Simulation summary

[GGA-PBEsol] In2GaP3 in R3, neutral Ga-site vacancy (site 1 of 2), 24-atom cell, from the pure elements (remark: doubtful): energy of formation = 4.28 eV